Computed values

reaction Ru(C6H6)(chd)(g) → Ru(s) + chd(g) + C6H6(g), chd: 1,3-cyclohexadiene by rev-vdW-DF2 (remark: this method missed its lab check, putting depositions too far uphill) -> reaction energy (electronic) -0.85 eV, thermodynamic driving force as ΔG of reaction at 200 °C, each gas at 1 bar -1.65 eV, thermodynamic driving force as ΔG of reaction at 300 °C, each gas at 1 bar -1.80 eV, thermodynamic driving force as ΔG of reaction at 400 °C, each gas at 1 bar -1.96 eV
reaction RhH(PF3)4* → RhH(PF3)3* + PF3* on Si-terminated MnP-type RhSi(011) (axes b < a < c) precovered with 5.1 I per nm², supercell area of 1.58 nm² by rev-vdW-DF2 (remark: this method missed its lab check on clean surfaces' barriers; the layer rearranges into a higher form than its reference, and a lower one may exist; the search may have missed a lower arrangement of the layer; the clean surface was searched harder than the layer; it binds differently on the clean surface) -> coverage-induced shift of the transition-state energy from its clean-surface value, both relative to the gas phase 0.79 eV
singly charged C3H4NS cation in the aqueous phase, singlet; ligand, in any protonation state: thiazole by B3LYP-D4/C-PCM with no outer waters -> N–H bond length of the H with the most positive partial charge 1.025 Å, ZPE correction 179.4 kJ mol⁻¹
an isolated pair of neutral Zn and Nb atoms, lowest electronic state found, spin-unrestricted by scalar-relativistic Hartree-Fock (remark: unlike r2SCAN's) -> excess of α over β electrons at an interatomic distance of 0.45 Å 3, excess of α over β electrons at an interatomic distance of 0.7 Å 5, excess of α over β electrons at an interatomic distance of 0.8 Å 5, excess of α over β electrons at an interatomic distance of 0.9 Å 5, excess of α over β electrons at an interatomic distance of 1 Å 5, excess of α over β electrons at an interatomic distance of 1.1 Å 5
amorphous Si3N4 with 4.3 NH2 and 4.3 NH per nm², reaction [C2H3O2]* + Mo(C6H6)2 → [C2H3O2]Mo(C6H6)* + C6H6 at a full inhibitor layer of acetic acid (bound by AcOH + NH2* → C2H3O2* + NH3; 4.3 per nm²), less one molecule per cell,, 1.16 nm² cell by HSE06-D3(BJ)//r²SCAN+rVV10 (remark: not checked against measurements; from a constrained structure, not a true saddle; its edge-sharing tetrahedra may be unusually reactive; one patch of a glass that a learned potential made; the slab has a lower form; the true top may be higher) -> activation energy from the adsorbed state 0.75 eV
wurtzite-structure GaN containing 12.5 at.% lithium and 12.5 at.% tantalum relative to total cations, fully relaxed, single Ga36Li6Ta6N48 SQS, single domain by HSE06 (remark: not checked against measurements) -> e31 -0.51 C/m2, e15 -0.18 C/m2, effective e31 of a clamped film -0.35 C/m2
α-AlF3(01-12) at its fivefold-coordinated site, reaction Al* + 3 F* + 3 HCOOH(g) → Al vacancy + Al(HCOO)3(g) + 3 HF(g) at a top Al atom (originally bonded to 5 F), 1.92 nm² supercell by rev-vdW-DF2//r²SCAN+rVV10 (remark: r2SCAN+rVV10 missed its lab check on which materials etch) -> energy change of the overall reaction per etched atom 4.77 eV
Dy-substituted m-phase Hf0.5Zr0.5O2 (P21/c) with a Dy cation fraction of 6.25% and a compensating O-vacancy fraction of 1.56%, fully relaxed Hf15Zr15Dy2O63 supercell, one special quasi-random structure by LDA (remark: not checked against measurements) -> shortest pseudocubic lattice parameter 5.103 Å, intermediate axis length of the pseudocubic unit cell 5.166 Å, maximum pseudocubic lattice parameter 5.257 Å
[Sr(H3SiO4)(H2O)6]⁺ cation in water, distorted dodecahedral, singlet, ligand bound by 1 O and 1 OH, protonated at O ×2 and coordinated O; ligand, in any protonation state: silicate by B3LYP-D4/C-PCM with no outer waters -> bond length between Sr and the ligand O atom 2.581 Å, bond length from Sr to the ligand's OH 2.674 Å, shortest Sr–Ow bond distance 2.599 Å, longest Sr–O(H2O) bond 2.735 Å
Rh_Ru in a-Ru72B28, averaged over sites by r2SCAN (remark: a learned potential made the glass) -> atoms-in-molecules (AIM) charge on Rh -0.21 e, Bader volume of Rh 13.7 Å³, Rh magnetic moment 0.0 μ_B, separation of the rhodium atom from its closest neighbor 2.16 Å
Al0.67Sc0.33N in the NaCl (B1) structure containing 8.33% magnesium and 8.33% hafnium on the metal sites, fully relaxed Al24Sc16Hf4Mg4N48 supercell, one special quasi-random structure by r²SCAN+rVV10 -> average AIM (Bader) charge of Al 2.52 e, average AIM (Bader) charge of Sc 1.89 e, average AIM (Bader) charge of Mg 1.71 e, average AIM (Bader) charge of Hf 2.38 e, average AIM (Bader) charge of N -2.23 e
MoF3(ads) → MoF2(ads) + F(ads) on the Mo(111) surface by harmonic transition-state theory on RPBE//rev-vdW-DF2 -> log10(k1/s⁻¹), forward step, T = 200 °C 11.8, log10(k1/s⁻¹), forward step, T = 300 °C 12.0, log10(k1/s⁻¹), forward step, T = 400 °C 12.1, common logarithm of the rate constant of the back reaction in s⁻¹ per site, at 300 °C and unit coverages 10.6
gas-phase dissociative ionization e⁻ + AcOEt → OEt + CH3CO⁺ + 2 e⁻, parent molecule: ethyl acetate by CCSD(T)//ωB97X-D3(BJ) (remark: a structure keeps a stray imaginary mode) -> thermochemical threshold Eth(0 K) 11.18 eV
zinc-blende SiGe [F-43m], interstitial B, an ordered alloy, net spin 0 μB at charge +1 and 1 μB at charge 0, in a metastable form at charge 0 by r2SCAN (remark: one charge is never the lowest (negative U); such energies were too low in their lab check) -> vertical optical transition energy for electron ionization at q = 0 0.18 eV, vertical emission energy for radiative hole capture at charge state 0 0.59 eV
α-cristobalite SiO2(101) with 4.9 single silanols per nm², reaction O-MoOCl3* + H2O → O-MoCl3(OH)2* (addition across a double bond; following O-H* + MoOCl4 → O-MoOCl3* + HCl; the grafted Mo is bonded to one O of the surface), 1.63 nm² cell by r²SCAN+rVV10 -> d(H-O) of the new bond, product 0.96 Å, d(Mo-O) of the new bond, product 1.87 Å
cobalt on the nitrogen site in freestanding monolayer h-BN by HSE06 (remark: such sites, shapes and spins missed their lab check) -> net magnetic moment from spin at q = +1 1 μ_B, d_min(Co–B) in charge state +1 1.88 Å, Bader charge of the Co atom in charge state +1 -0.07 e, net magnetic moment from spin at q = 0 0.0 μ_B, d_min(Co–B) in charge state 0 1.84 Å, Bader charge of the Co atom in charge state 0 -0.39 e